First-principles data

| formula | system | theory | remark | initial-state O 1s binding-energy shift (relative to its element's mean in the defect-free film) [eV] | initial-state O 1s binding-energy shift (relative to the same atom without the defect) [eV] |
|---|---|---|---|---|---|
| amorphous oxide with a metal composition of In:Ga:Zn = 2:1:2 | O atom (neighbours In at 2.02 Å (which has 5 O), In at 2.16 Å (5 O), In at 2.24 Å (4 O); 3.88 Å from the defect) at an O vacancy holding one H (charge -1; as H on metal; the missing O was bonded to 3 In and 1 Ga; nearest metals Ga at 1.8 Å, In at 2.2 Å, In at 2.4 Å, In at 2.5 Å and Ga at 3.4 Å) | r2SCAN | not checked against measurements; a learned potential made the glass; it may ionize in a larger cell; metals trap two of the electrons, and in HSE06 such forms are almost never as stable as charge +1; without the cell's charged background, about 0.2 eV higher per unit of positive charge; with the core hole its sign may differ | -0.53 | -0.53 |
| amorphous oxide of In and Zn in the atomic ratio 1:5 | O atom (neighbours Zn at 1.89 Å (which has 3 O), Zn at 1.98 Å (4 O), Zn at 2.13 Å (4 O), Zn at 2.15 Å (4 O); 1.61 Å from the defect) at an O vacancy (charge +2; the missing O was bonded to 4 Zn; nearest metals Zn at 1.9 Å, Zn at 1.9 Å, Zn at 2.1 Å, Zn at 2.3 Å and Zn at 3.4 Å) | r2SCAN | not checked against measurements; a learned potential made the glass; includes a lasting rearrangement of the glass; without the cell's charged background, about 0.2 eV higher per unit of positive charge; with the core hole its sign may differ | 0.80 | 0.67 |
| amorphous oxide of Ga and Zn in the atomic ratio 2:1 | O atom (bonded to 2 Ga and 1 Zn; 3.19 Å from the defect) at interstitial H (charge -1; as H on metal; nearest metals Zn at 1.6 Å, Ga at 1.9 Å, Ga at 2.9 Å, Ga at 2.9 Å and Ga at 3.0 Å) | r2SCAN | not checked against measurements; a learned potential made the glass; usually not the lowest form at this charge; without the cell's charged background, about 0.2 eV higher per unit of positive charge; with the core hole its sign may differ | -0.10 | -0.36 |
| amorphous oxide with a metal composition of In:Ga:Zn = 2:2:1 | O atom (bonded to 2 In and 1 Ga; 3.51 Å from the defect) at interstitial H (charge +1; as a hydroxyl; nearest metals In at 2.7 Å, Zn at 2.9 Å, In at 3.0 Å, Zn at 3.0 Å and In at 3.0 Å) | r2SCAN | not checked against measurements; a learned potential made the glass; includes a lasting rearrangement of the glass; without the cell's charged background, about 0.2 eV higher per unit of positive charge; with the core hole its sign may differ | -0.40 | -0.20 |
| Ga₂O₃ in the amorphous state | O atom (bonded to 3 Ga; 3.10 Å from the defect) at an O vacancy (charge +2; the missing O was bonded to 3 Ga; nearest metals Ga at 2.0 Å, Ga at 2.2 Å, Ga at 2.6 Å, Ga at 3.1 Å and Ga at 3.4 Å) | r2SCAN | not checked against measurements; a learned potential made the glass; without the cell's charged background, about 0.2 eV higher per unit of positive charge; with the core hole its sign may differ | 0.65 | 0.33 |
| amorphous oxide of In and Ga in the atomic ratio 1:2 | O atom (bonded to 2 In and 1 Ga; 3.85 Å from the defect) at an O vacancy holding two H (charge 0; as two H on metals; the missing O was bonded to 1 In and 2 Ga; nearest metals Ga at 2.0 Å, Ga at 2.2 Å, In at 2.3 Å, Ga at 2.8 Å and Ga at 3.5 Å) | r2SCAN | not checked against measurements; a learned potential made the glass; with the core hole its sign may differ | -0.46 | 0.13 |
| amorphous In-Ga-Zn oxide (In:Ga:Zn = 5:1:3) | O atom (bonded to 1 In and 2 Ga; 2.80 Å from the defect) at interstitial H (charge +1; as a hydroxyl; nearest metals Ga at 2.3 Å, In at 2.5 Å, Ga at 2.8 Å, In at 2.9 Å and Zn at 3.0 Å) | r2SCAN | not checked against measurements; a learned potential made the glass; includes a lasting rearrangement of the glass; without the cell's charged background, about 0.2 eV higher per unit of positive charge; with the core hole its sign may differ | 0.14 | 0.10 |
| amorphous oxide of Ga and Zn in the atomic ratio 1:1 | O atom (of a hydroxyl; neighbours Ga at 1.87 Å (which has 4 O), Zn at 2.10 Å (4 O); H at 0.961 Å; 0.96 Å from the defect) at interstitial H (charge -1; as a hydroxyl; nearest metals Ga at 2.4 Å, Ga at 2.6 Å, Zn at 2.7 Å, Ga at 2.8 Å and Ga at 2.8 Å) | r2SCAN | not checked against measurements; a learned potential made the glass; metals trap two of the electrons; without the cell's charged background, about 0.2 eV higher per unit of positive charge; with the core hole its sign may differ | 0.89 | 1.35 |